{"compound": "H:Si₀.₅Ge₀.₅(100)-2×1 with both atoms of every dimer singly H-terminated", "system": "those unreacted Ge-H bonds that were held in place (2 per cell) around the step Si-H* + MoO2Cl2 → Si-MoO2Cl* + HCl, simulation cell of 1.2 nm²", "method": "finite-field PBEsol", "remark": "not checked against measurements; one random arrangement of the alloy; each bond is taken as a local mode", "summed IR stretch intensity (before the step, E ⊥ surface) [km/mol]": 53}
{"compound": "SiO₂(101) (α-cristobalite, 4.9 single silanols/nm²)", "system": "those unreacted O-H bonds that were held in place (5 per cell) around the step O-H* + SiH2I2 → O-SiH2I* + HI, simulation cell of 1.6 nm²", "method": "finite-field PBEsol", "remark": "not checked against measurements; each bond is taken as a local mode", "summed IR stretch intensity (before the step, E ⊥ surface) [km/mol]": 35}
{"compound": "hydroxylated (001) surface of monoclinic HfO₂ with 7.6 bridging OH groups per nm²", "system": "those unreacted O-H bonds that were held in place (3 per cell) around the step O-H* + O-MoO2Cl* → (O)2MoO2* + HCl (earlier: MoO2Cl2 binds at O-H and loses Cl as HCl), simulation cell of 1.1 nm²", "method": "finite-field PBEsol", "remark": "not checked against measurements; the product may have lower forms; each bond is taken as a local mode", "total stretching-mode intensity IIR after the reaction step (surface-normal field) [km/mol]": 23}
{"compound": "Ge(100)-(2×1) surface made up of H–Ge–Ge–OH dimers with all OH groups on one side of the row", "system": "those unreacted Ge-H bonds that were held in place (4 per cell) around the step O-H* + SiMe3(NMe2) → O-SiMe3* + HNMe2, simulation cell of 1.3 nm²", "method": "finite-field PBEsol", "remark": "not checked against measurements; each bond is taken as a local mode", "summed IR stretch intensity (before the step, E ⊥ surface) [km/mol]": 76}
{"compound": "hydroxylated (001) surface of monoclinic ZrO₂ with 7.5 bridging OH groups per nm²", "system": "those unreacted O-H bonds that were held in place (2 per cell) around the step O-H* + MoO2Cl2 → O-MoO2Cl* + HCl, simulation cell of 1.1 nm²", "method": "finite-field PBEsol", "remark": "not checked against measurements; the product may have lower forms; each bond is taken as a local mode", "total stretching-mode intensity IIR after the reaction step (surface-normal field) [km/mol]": 17}
{"compound": "dimerized Si(100) slab (2×1 reconstruction, one terminal H per dimer atom)", "system": "those unreacted Si-H bonds that were held in place (3 per cell) around the step Si-H* + MoCl5 → Si-MoCl4* + HCl, simulation cell of 1.2 nm²", "method": "finite-field PBEsol", "remark": "not checked against measurements; each bond is taken as a local mode", "summed IR stretch intensity (before the step, E ⊥ surface) [km/mol]": 41}
{"compound": "a-InGaZnO₄ (6.9 OH/nm²)", "system": "those unreacted O-H bonds that were held in place (3 per cell) around the step O-H* + MoO2Cl2 → O-MoO2Cl* + HCl, simulation cell of 1.2 nm²", "method": "finite-field PBEsol", "remark": "not checked against measurements; one small patch, and a learned potential made the glass; each bond is taken as a local mode", "summed IR stretch intensity (before the step, E ⊥ surface) [km/mol]": 51}